Relaxed structures from a DFT study of these cases:
- an O vacancy with added 2 H near the interface of SiO2 on Si(001) (model 2)
- an O vacancy near the interface of SiO2 on Si(001) (model 2)

They can include metastable forms and reference structures, such as a clean host or a free molecule. Learned potentials proposed many of the starting structures, and made any amorphous part.

A periodic cell (H8O83Si167), relaxed in r2SCAN:
258
Lattice="12.1738 0 0 0 12.1738 0 0.0833 -0.0539 29.9199" pbc="T T T"
H 12.092 8.185 0.061
Si 9.046 6.974 0.264
Si 6.999 10.744 0.557
Si 4.108 5.252 0.686
O 7.817 7.927 0.73
Si 0.927 0.405 0.825
O 8.606 5.57 0.937
Si 10.054 3.007 1.096
O 3.875 6.808 1.062
Si 11.153 7.761 1.115
O 2.038 11.419 1.147
H 3.489 1.232 1.16
Si 4.874 1.76 1.24
Si 0.018 4.093 1.225
Si 10.903 11.637 1.268
O 2.985 9.1 1.887
Si 7.29 8.859 1.986
Si 6.132 0.06 2.218
Si 8.732 4.585 2.241
Si 1.128 2.332 2.301
Si 4.728 3.761 2.385
Si 3.539 7.652 2.419
Si 9.917 1.147 2.485
Si 12.052 6.064 2.467
Si 10.991 9.658 2.483
Si 2.51 10.562 2.458
Si 6.737 4.268 3.537
Si 5.577 8 3.526
Si 7.924 0.66 3.633
Si 9.029 9.194 3.636
Si 4.349 11.493 3.619
Si 2.949 3 3.686
Si 1.796 6.67 3.7
Si 10.273 5.455 3.825
Si 0.638 10.22 3.834
Si 11.644 1.809 3.876
Si 6.132 6.12 4.897
Si 3.679 1.159 4.975
Si 7.312 2.474 4.989
Si 2.392 4.835 5.05
Si 9.641 7.347 5.044
Si 4.937 9.715 5.023
Si 8.495 10.999 5.021
Si 0.054 12.105 5.128
Si 10.976 3.653 5.157
Si 1.228 8.423 5.165
Si 5.493 1.821 6.343
Si 4.296 5.468 6.301
Si 1.901 0.557 6.414
Si 9.118 3.026 6.421
Si 7.862 6.694 6.4
Si 11.508 7.879 6.425
Si 3.107 9.085 6.401
Si 6.712 10.353 6.401
Si 10.343 11.537 6.4
Si 0.622 4.265 6.482
Si 6.11 0.005 7.728
Si 4.893 3.65 7.706
Si 3.69 7.259 7.733
Si 9.752 1.189 7.755
Si 1.262 2.393 7.762
Si 8.511 4.865 7.757
Si 12.152 6.084 7.81
Si 7.291 8.521 7.757
Si 10.95 9.721 7.769
Si 2.494 10.912 7.764
Si 7.937 0.573 9.098
Si 11.601 1.768 9.106
Si 3.082 3.027 9.101
Si 6.701 4.235 9.112
Si 10.332 5.45 9.143
Si 1.847 6.705 9.108
Si 5.478 7.898 9.113
Si 9.124 9.106 9.108
Si 0.637 10.32 9.099
Si 4.31 11.556 9.102
Si 7.31 2.377 10.45
Si 10.965 3.589 10.448
Si 2.461 4.865 10.437
Si 3.693 1.189 10.466
Si 6.117 6.085 10.459
Si 9.746 7.306 10.474
Si 1.246 8.526 10.491
Si 4.887 9.736 10.463
Si 8.547 10.932 10.469
Si 0.045 12.121 10.49
Si 1.894 0.544 11.844
Si 5.505 1.775 11.842
Si 9.143 2.942 11.793
Si 0.626 4.237 11.766
Si 4.292 5.47 11.795
Si 7.933 6.712 11.83
Si 11.568 7.924 11.834
Si 3.069 9.172 11.846
Si 6.714 10.339 11.805
Si 10.39 11.481 11.841
Si 1.297 2.423 13.095
Si 4.929 3.645 13.146
Si 8.534 4.81 13.067
Si 12.154 6.057 13.107
Si 3.712 7.322 13.12
Si 9.747 1.111 13.175
Si 7.375 8.581 13.19
Si 6.046 12.093 13.214
Si 11.006 9.704 13.3
Si 2.463 10.931 13.327
Si 11.659 1.76 14.39
Si 10.31 5.402 14.439
Si 1.829 6.723 14.361
Si 7.89 0.462 14.523
Si 3.113 3.029 14.473
Si 6.769 4.252 14.489
Si 5.544 7.947 14.483
Si 9.16 9.132 14.673
Si 0.635 10.32 14.735
Si 4.297 11.499 14.73
Si 7.43 2.387 15.747
Si 11.045 3.56 15.707
Si 2.583 4.971 15.67
Si 6.385 6.189 15.782
Si 9.435 7.085 15.848
Si 3.711 1.292 15.945
Si 12.205 0.117 15.969
Si 1.181 8.328 15.955
Si 4.877 9.559 16.087
Si 8.504 10.951 16.107
O 7.899 6.633 16.409
Si 0.657 4.447 16.928
Si 9.409 2.49 17.001
Si 4.265 6.043 16.997
Si 11.515 7.251 17.115
Si 10.144 0.217 17.165
Si 5.633 2.012 17.154
Si 1.838 0.884 17.319
Si 3.23 8.219 17.271
Si 6.755 9.963 17.514
O 12.151 5.812 17.567
O 5.492 3.4 18
O 6.025 0.879 18.242
H 2.212 11.919 18.197
H 9.181 3.105 18.33
Si 1.58 2.987 18.479
O 11.365 8.017 18.535
Si 4.4 4.411 18.645
O 3.062 3.534 18.901
O 3.001 8.525 18.876
Si 6.013 11.624 18.976
O 9.95 10.141 19.087
Si 7.3 8.417 19.337
Si 10.512 11.64 19.34
O 8.845 7.847 19.394
O 6.264 7.16 19.505
Si 10.263 8.629 19.518
O 4.531 11.393 19.605
O 12.081 11.67 19.81
O 0.757 3.016 19.87
O 4.949 4.942 20.077
O 7.069 11.706 20.203
Si 2.937 8.336 20.486
O 9.665 0.02 20.61
O 10.443 2.982 20.558
H 7.11 9.239 20.553
O 7.971 1.967 20.691
Si 5.392 6.387 20.651
O 2.321 0.032 20.799
O 1.438 7.935 20.943
Si 8.14 0.383 21.034
O 4.055 7.255 20.974
O 10.969 8.682 20.962
Si 3.656 11.286 20.958
Si 11.957 2.796 21.116
Si 0.737 12.111 21.144
O 3.259 9.744 21.195
Si 9.022 3.017 21.34
O 8.357 4.501 21.364
O 0.123 1.325 21.698
Si 12.187 7.927 21.716
O 11.71 6.387 21.793
O 6.308 6.084 21.967
O 4.551 11.743 22.218
O 12.17 3.84 22.318
O 0.61 11.004 22.291
H 7.969 0.114 22.465
Si 7.262 4.889 22.513
H 9.302 2.581 22.713
O 6.428 3.528 22.834
Si 11.927 5.296 22.951
O 0.086 8.65 23.175
Si 12.185 10.228 23.558
O 1.066 5.761 23.749
Si 4.574 0.012 23.768
O 4.921 1.582 23.784
O 10.678 10.777 23.805
O 8.061 5.269 23.879
O 10.676 5.34 23.956
Si 6.033 2.674 24.154
O 3.115 11.902 24.407
O 5.688 11.404 24.623
Si 9.376 4.848 24.746
O 7.31 1.908 24.807
O 8.179 10.641 24.792
O 9.54 3.248 24.94
O 0.93 10.502 24.87
O 5.532 6.347 24.995
O 6.277 8.878 24.95
Si 9.693 11.123 25.044
O 3.165 5.216 25.078
O 5.396 3.721 25.194
Si 1.576 5.395 25.221
O 9.614 0.568 25.254
Si 6.694 10.388 25.353
Si 8.779 1.941 25.5
Si 2.354 10.98 25.487
O 0.893 3.971 25.636
Si 4.671 5.1 25.57
Si 6.003 7.607 25.894
O 3.278 9.712 25.886
O 9.289 5.565 26.192
O 1.207 6.623 26.213
O 10.284 10.213 26.242
O 2.864 2.449 26.531
O 7.347 7.271 26.725
O 0.403 1.554 26.848
Si 1.333 2.904 26.781
O 2.116 11.765 26.878
O 4.824 7.926 26.953
O 6.63 10.532 26.985
O 8.616 2.181 27.084
H 3.578 2.634 27.149
O 4.69 5.178 27.186
Si 8.264 6.089 27.326
Si 3.692 9.013 27.297
O 11.977 8.503 27.512
Si 1.052 7.436 27.606
Si 11.095 9.879 27.589
Si 0.876 0.227 27.687
O 7.296 4.854 27.766
O 2.386 8.307 27.934
O 11.987 11.202 27.885
O 5.464 2.923 28.099
O 1.154 3.691 28.164
Si 5.772 4.521 28.18
O 5.498 0.303 28.277
O 4.374 10.077 28.326
Si 5.802 10.87 28.366
O 9.258 0.141 28.532
Si 8.825 1.7 28.592
O 9.107 6.675 28.575
O 0.906 6.28 28.752
O 9.97 9.778 28.776
Si 5.845 1.676 29.075
O 1.269 0.741 29.175
Si 1.31 4.791 29.315
O 7.432 1.79 29.404
O 9.851 2.647 29.406
O 5.507 5.117 29.65
Si 9.367 11.078 29.613
O 2.881 4.732 29.769

A periodic cell (H8O83Si167), relaxed in r2SCAN:
258
Lattice="12.1738 0 0 0 12.1738 0 0.0833 -0.0539 29.9199" pbc="T T T"
H 12.092 8.185 0.061
Si 9.046 6.974 0.264
Si 6.999 10.744 0.556
Si 4.108 5.252 0.686
O 7.817 7.927 0.73
Si 0.927 0.405 0.824
O 8.606 5.57 0.937
Si 10.054 3.007 1.096
O 3.875 6.808 1.062
Si 11.153 7.761 1.115
O 2.038 11.419 1.146
H 3.489 1.232 1.16
Si 4.874 1.76 1.24
Si 0.018 4.093 1.225
Si 10.903 11.637 1.268
O 2.984 9.1 1.887
Si 7.29 8.859 1.986
Si 6.132 0.06 2.218
Si 8.732 4.585 2.241
Si 1.128 2.332 2.301
Si 4.728 3.761 2.385
Si 3.539 7.652 2.419
Si 9.917 1.147 2.485
Si 12.052 6.065 2.467
Si 10.991 9.658 2.483
Si 2.51 10.562 2.458
Si 6.737 4.268 3.537
Si 5.577 8 3.526
Si 7.925 0.66 3.633
Si 9.029 9.194 3.636
Si 4.349 11.493 3.619
Si 2.949 3 3.686
Si 1.796 6.67 3.701
Si 10.273 5.455 3.825
Si 0.638 10.22 3.834
Si 11.644 1.809 3.876
Si 6.132 6.12 4.897
Si 3.679 1.159 4.975
Si 7.312 2.474 4.989
Si 2.392 4.835 5.05
Si 9.641 7.347 5.044
Si 4.937 9.715 5.023
Si 8.495 10.999 5.021
Si 0.054 12.105 5.128
Si 10.976 3.653 5.157
Si 1.228 8.423 5.165
Si 5.493 1.821 6.343
Si 4.296 5.468 6.301
Si 1.901 0.557 6.414
Si 9.118 3.026 6.421
Si 7.862 6.694 6.4
Si 11.508 7.879 6.425
Si 3.107 9.085 6.401
Si 6.712 10.353 6.401
Si 10.343 11.537 6.4
Si 0.622 4.265 6.482
Si 6.11 0.005 7.728
Si 4.893 3.65 7.706
Si 3.69 7.259 7.733
Si 9.753 1.189 7.755
Si 1.262 2.393 7.762
Si 8.511 4.865 7.757
Si 12.152 6.084 7.81
Si 7.291 8.521 7.757
Si 10.95 9.721 7.769
Si 2.494 10.912 7.764
Si 7.937 0.573 9.098
Si 11.601 1.768 9.106
Si 3.082 3.027 9.101
Si 6.701 4.235 9.112
Si 10.332 5.45 9.143
Si 1.847 6.705 9.108
Si 5.478 7.898 9.113
Si 9.124 9.106 9.108
Si 0.637 10.32 9.099
Si 4.31 11.556 9.102
Si 7.31 2.377 10.45
Si 10.965 3.589 10.448
Si 2.461 4.865 10.437
Si 3.693 1.189 10.466
Si 6.117 6.085 10.459
Si 9.746 7.306 10.474
Si 1.246 8.526 10.491
Si 4.887 9.736 10.463
Si 8.547 10.932 10.469
Si 0.045 12.121 10.49
Si 1.894 0.544 11.844
Si 5.505 1.775 11.842
Si 9.143 2.942 11.793
Si 0.626 4.237 11.766
Si 4.292 5.47 11.795
Si 7.933 6.712 11.83
Si 11.568 7.924 11.834
Si 3.069 9.172 11.847
Si 6.714 10.339 11.805
Si 10.39 11.481 11.841
Si 1.297 2.423 13.095
Si 4.929 3.645 13.146
Si 8.533 4.809 13.067
Si 12.154 6.057 13.107
Si 3.712 7.322 13.12
Si 9.747 1.111 13.176
Si 7.374 8.581 13.19
Si 6.046 12.093 13.214
Si 11.006 9.704 13.3
Si 2.463 10.931 13.327
Si 11.659 1.76 14.39
Si 10.309 5.402 14.439
Si 1.829 6.723 14.361
Si 7.889 0.462 14.523
Si 3.113 3.029 14.473
Si 6.768 4.252 14.489
Si 5.544 7.947 14.483
Si 9.16 9.132 14.673
Si 0.635 10.32 14.735
Si 4.296 11.499 14.73
Si 7.43 2.387 15.747
Si 11.045 3.56 15.707
Si 2.582 4.971 15.67
Si 6.385 6.188 15.782
Si 9.435 7.085 15.848
Si 3.711 1.292 15.945
Si 12.205 0.117 15.969
Si 1.181 8.328 15.955
Si 4.877 9.559 16.087
Si 8.504 10.951 16.107
O 7.898 6.633 16.409
Si 0.657 4.447 16.928
Si 9.409 2.49 17.001
Si 4.265 6.043 16.998
Si 11.515 7.252 17.115
Si 10.144 0.217 17.165
Si 5.632 2.012 17.154
Si 1.837 0.884 17.319
Si 3.23 8.219 17.27
Si 6.754 9.963 17.514
O 12.151 5.812 17.567
O 5.492 3.4 18.001
O 6.026 0.879 18.242
H 2.212 11.919 18.197
H 9.181 3.104 18.331
Si 1.58 2.987 18.479
O 11.364 8.017 18.534
Si 4.4 4.411 18.646
O 3.061 3.534 18.902
O 3.001 8.525 18.876
Si 6.012 11.623 18.976
O 9.949 10.142 19.087
Si 7.3 8.417 19.336
Si 10.512 11.64 19.34
O 8.845 7.847 19.393
O 6.263 7.16 19.505
Si 10.262 8.629 19.518
O 4.53 11.394 19.605
O 12.08 11.67 19.81
O 0.756 3.016 19.87
O 4.949 4.943 20.077
O 7.069 11.705 20.203
Si 2.937 8.336 20.486
O 9.664 0.021 20.61
O 10.442 2.982 20.559
H 7.11 9.239 20.553
O 7.97 1.967 20.692
Si 5.392 6.387 20.651
O 2.321 0.033 20.799
O 1.437 7.935 20.943
Si 8.14 0.383 21.034
O 4.055 7.255 20.975
O 10.968 8.682 20.962
Si 3.656 11.286 20.958
Si 11.957 2.796 21.116
Si 0.737 12.111 21.144
O 3.258 9.745 21.194
Si 9.021 3.017 21.341
O 8.357 4.501 21.365
O 0.123 1.325 21.698
Si 12.187 7.926 21.716
O 11.71 6.387 21.793
O 6.308 6.084 21.968
O 4.551 11.743 22.218
O 12.17 3.84 22.318
O 0.61 11.004 22.291
H 7.97 0.113 22.465
Si 7.262 4.889 22.513
H 9.301 2.581 22.713
O 6.428 3.529 22.834
Si 11.927 5.296 22.951
O 0.086 8.65 23.175
Si 12.185 10.228 23.558
O 1.066 5.761 23.749
Si 4.574 0.012 23.767
O 4.921 1.582 23.784
O 10.678 10.778 23.805
O 8.061 5.27 23.879
O 10.676 5.34 23.956
Si 6.033 2.674 24.154
O 3.115 11.902 24.407
O 5.688 11.403 24.623
Si 9.377 4.848 24.746
O 7.31 1.908 24.807
O 8.179 10.641 24.792
O 9.54 3.249 24.94
O 0.93 10.502 24.87
O 5.532 6.347 24.995
O 6.278 8.878 24.95
Si 9.693 11.123 25.044
O 3.165 5.216 25.078
O 5.396 3.721 25.195
Si 1.576 5.395 25.221
O 9.614 0.568 25.254
Si 6.694 10.388 25.353
Si 8.779 1.941 25.5
Si 2.354 10.98 25.487
O 0.893 3.971 25.636
Si 4.671 5.1 25.57
Si 6.003 7.607 25.894
O 3.278 9.712 25.885
O 9.29 5.565 26.193
O 1.207 6.623 26.213
O 10.284 10.212 26.242
O 2.864 2.449 26.531
O 7.347 7.271 26.725
O 0.403 1.554 26.847
Si 1.332 2.904 26.781
O 2.116 11.765 26.878
O 4.824 7.926 26.953
O 6.63 10.532 26.984
O 8.617 2.182 27.084
H 3.577 2.634 27.15
O 4.69 5.178 27.186
Si 8.265 6.089 27.326
Si 3.692 9.013 27.296
O 11.977 8.503 27.512
Si 1.052 7.436 27.606
Si 11.095 9.879 27.589
Si 0.876 0.227 27.686
O 7.296 4.854 27.766
O 2.386 8.307 27.933
O 11.987 11.202 27.885
O 5.465 2.924 28.099
O 1.153 3.691 28.164
Si 5.772 4.521 28.181
O 5.498 0.303 28.277
O 4.374 10.077 28.326
Si 5.802 10.87 28.366
O 9.258 0.141 28.532
Si 8.825 1.7 28.592
O 9.107 6.675 28.575
O 0.907 6.28 28.752
O 9.97 9.778 28.776
Si 5.845 1.676 29.075
O 1.269 0.741 29.175
Si 1.31 4.791 29.315
O 7.432 1.79 29.404
O 9.851 2.647 29.406
O 5.507 5.117 29.65
Si 9.367 11.078 29.613
O 2.882 4.731 29.768

A periodic cell (H8O83Si167, charge +1, net moment 1 μB), relaxed in r2SCAN:
258
Lattice="12.1738 0 0 0 12.1738 0 0.0833 -0.0539 29.9199" pbc="T T T"
H 12.093 8.182 0.057
Si 9.044 6.958 0.246
Si 7.009 10.748 0.553
Si 4.101 5.25 0.69
O 7.823 7.929 0.705
Si 0.928 0.405 0.826
O 8.595 5.569 0.943
H 3.515 1.229 1.137
Si 10.056 3.005 1.103
O 3.872 6.806 1.064
Si 11.151 7.755 1.105
O 2.041 11.42 1.146
Si 4.899 1.762 1.229
Si 0.017 4.09 1.232
Si 10.902 11.639 1.26
O 2.987 9.101 1.888
Si 7.299 8.853 1.97
Si 6.141 0.059 2.219
Si 8.731 4.584 2.245
Si 1.132 2.329 2.304
Si 4.734 3.757 2.384
Si 3.54 7.652 2.42
Si 9.92 1.145 2.489
Si 12.053 6.065 2.467
Si 10.991 9.655 2.473
Si 2.512 10.563 2.457
Si 6.738 4.267 3.542
Si 5.582 8 3.521
Si 7.929 0.658 3.639
Si 9.032 9.19 3.631
Si 4.352 11.494 3.617
Si 2.955 2.998 3.686
Si 1.797 6.672 3.703
Si 10.275 5.455 3.826
Si 0.637 10.22 3.83
Si 11.648 1.807 3.879
Si 6.135 6.122 4.899
Si 3.681 1.158 4.977
Si 7.314 2.474 4.993
Si 2.395 4.834 5.049
Si 9.644 7.347 5.046
Si 4.941 9.715 5.021
Si 8.498 10.994 5.022
Si 0.054 12.103 5.131
Si 10.978 3.652 5.16
Si 1.227 8.425 5.166
Si 5.494 1.821 6.346
Si 4.298 5.471 6.302
Si 1.902 0.558 6.417
Si 9.12 3.027 6.425
Si 7.866 6.694 6.403
Si 11.509 7.881 6.431
Si 3.108 9.088 6.4
Si 6.713 10.352 6.403
Si 10.344 11.535 6.404
Si 0.625 4.265 6.484
Si 6.111 0.005 7.731
Si 4.894 3.652 7.707
Si 3.69 7.263 7.734
Si 9.752 1.189 7.76
Si 1.264 2.395 7.767
Si 8.514 4.865 7.762
Si 12.155 6.084 7.814
Si 7.293 8.522 7.761
Si 10.951 9.722 7.777
Si 2.494 10.914 7.768
Si 7.935 0.575 9.104
Si 11.602 1.77 9.111
Si 3.084 3.033 9.107
Si 6.701 4.235 9.116
Si 10.335 5.45 9.15
Si 1.849 6.709 9.112
Si 5.48 7.899 9.115
Si 9.123 9.11 9.116
Si 0.637 10.324 9.108
Si 4.311 11.56 9.104
Si 2.465 4.872 10.447
Si 3.696 1.195 10.47
Si 7.307 2.379 10.458
Si 10.969 3.589 10.458
Si 6.113 6.083 10.462
Si 9.744 7.307 10.479
Si 1.247 8.528 10.498
Si 4.89 9.739 10.463
Si 8.545 10.937 10.479
Si 0.044 12.127 10.5
Si 1.897 0.551 11.848
Si 9.141 2.944 11.8
Si 0.631 4.241 11.776
Si 4.295 5.477 11.813
Si 7.926 6.711 11.829
Si 11.565 7.928 11.839
Si 3.078 9.173 11.847
Si 6.71 10.345 11.814
Si 5.502 1.782 11.856
Si 10.386 11.493 11.855
Si 1.313 2.431 13.108
Si 8.528 4.811 13.07
Si 12.15 6.061 13.115
Si 3.716 7.334 13.139
Si 9.745 1.123 13.197
Si 4.925 3.649 13.169
Si 7.362 8.577 13.187
Si 6.042 12.1 13.229
Si 11.002 9.71 13.304
Si 2.473 10.933 13.319
Si 11.669 1.774 14.4
Si 10.296 5.413 14.442
Si 1.824 6.731 14.365
Si 7.884 0.47 14.549
Si 3.114 3.038 14.512
Si 6.769 4.266 14.504
Si 5.547 7.962 14.514
Si 9.146 9.119 14.661
Si 0.651 10.316 14.717
Si 4.293 11.503 14.743
Si 11.056 3.589 15.717
Si 2.561 4.989 15.694
Si 7.415 2.404 15.78
Si 6.381 6.197 15.806
Si 0.076 0.111 15.942
Si 9.422 7.089 15.852
Si 3.7 1.281 15.983
Si 1.178 8.338 15.955
Si 4.875 9.585 16.119
Si 8.493 10.923 16.101
O 7.893 6.638 16.443
Si 9.457 2.39 16.919
Si 0.629 4.517 16.966
Si 4.248 6.054 17.014
Si 10.187 0.138 17.099
Si 11.489 7.311 17.115
Si 5.606 2.035 17.186
Si 3.221 8.233 17.274
Si 1.817 0.915 17.351
O 12.113 5.876 17.627
Si 6.748 10.014 17.571
O 5.42 3.399 18.078
H 2.171 11.966 18.256
O 6.134 1.017 18.381
Si 1.5 3.024 18.509
O 11.29 8.18 18.476
Si 4.316 4.439 18.685
O 2.999 8.538 18.879
O 2.967 3.584 18.995
H 8.983 4.253 18.958
Si 6.04 11.703 19.051
O 9.817 10.214 19.286
Si 10.517 11.673 19.303
O 8.811 7.866 19.422
Si 7.271 8.454 19.399
H 7.178 2.178 19.489
O 6.251 7.19 19.608
Si 10.213 8.678 19.55
O 4.545 11.486 19.636
O 0.558 3.002 19.837
O 12.058 11.652 19.835
O 4.92 4.96 20.1
O 7.903 2.23 20.162
Si 8.947 3.64 20.279
O 7.054 11.903 20.342
O 9.674 0.301 20.463
Si 2.914 8.36 20.486
H 7.106 9.304 20.604
Si 5.341 6.398 20.712
O 2.298 0.065 20.815
O 10.297 2.964 20.787
Si 8.2 0.667 20.925
O 1.414 7.961 20.925
O 4.008 7.271 21.008
O 10.948 8.647 20.973
Si 3.639 11.325 20.974
Si 11.88 2.78 21.173
O 3.251 9.778 21.168
Si 0.717 12.102 21.167
O 8.273 4.611 21.338
O 0.061 1.305 21.714
Si 12.178 7.909 21.718
O 11.721 6.361 21.777
O 6.202 6.038 22.049
O 4.535 11.761 22.234
O 12.173 3.831 22.338
O 0.617 10.989 22.304
H 8.111 0.904 22.36
Si 7.208 4.869 22.55
O 6.494 3.434 22.822
Si 11.923 5.294 22.964
O 0.086 8.626 23.176
Si 12.188 10.202 23.57
Si 4.559 0.001 23.795
O 4.907 1.573 23.813
O 1.053 5.77 23.759
O 10.675 10.747 23.788
O 8.042 5.277 23.87
O 10.655 5.352 23.943
Si 6.042 2.64 24.178
O 3.1 11.88 24.419
O 5.684 11.385 24.622
O 9.499 3.188 24.733
Si 9.362 4.807 24.71
O 8.175 10.638 24.769
O 7.289 1.854 24.861
O 0.927 10.473 24.881
O 3.159 5.189 25.046
O 5.505 6.358 24.98
O 6.291 8.867 24.953
Si 9.695 11.095 25.035
O 9.627 0.542 25.216
O 5.426 3.746 25.16
Si 1.576 5.39 25.227
Si 6.698 10.377 25.357
Si 8.803 1.919 25.462
Si 2.35 10.955 25.507
O 0.881 3.971 25.636
Si 4.661 5.102 25.555
Si 6.014 7.593 25.893
O 3.28 9.692 25.899
O 9.273 5.436 26.192
O 1.229 6.621 26.218
O 10.286 10.185 26.229
O 2.868 2.472 26.504
O 7.373 7.215 26.68
O 0.407 1.549 26.841
Si 1.333 2.902 26.779
O 2.114 11.753 26.887
O 8.76 2.235 27.037
O 4.857 7.925 26.972
O 6.642 10.528 26.984
H 3.567 2.584 27.158
O 4.671 5.178 27.168
Si 8.26 6.025 27.315
Si 3.709 8.998 27.312
O 11.991 8.503 27.512
Si 1.063 7.43 27.616
Si 11.097 9.871 27.585
Si 0.871 0.224 27.688
O 7.268 4.814 27.76
O 2.404 8.288 27.948
O 11.976 11.204 27.869
O 5.403 2.916 28.082
O 1.157 3.683 28.164
Si 5.738 4.508 28.172
O 5.498 0.298 28.265
O 4.384 10.073 28.331
Si 5.811 10.868 28.369
O 9.256 0.152 28.506
Si 8.86 1.723 28.554
O 9.102 6.624 28.558
O 0.9 6.27 28.752
O 9.966 9.783 28.765
Si 5.845 1.678 29.049
O 1.264 0.738 29.174
O 7.438 1.837 29.306
Si 1.305 4.782 29.319
O 9.869 2.646 29.412
O 5.489 5.113 29.638
Si 9.368 11.093 29.596
O 2.874 4.727 29.777
